First-principles data

Mo2 Se1 Te3, two-dimensional structure by GGA-PBEsol -> density of states within about 0.4 eV of the Fermi level 0.281 states/eV per atom, energy of mixing from MoTe2 and MoSe2 as such sheets -18.99 meV/atom
NaLiSc2Te4 (P4/mmm) by SCAN (remark: doubtful: the average over energy may be far from the value at the Fermi level itself, and can even change the other way) -> density of states within about 0.4 eV of the Fermi level 0.145 states/eV per atom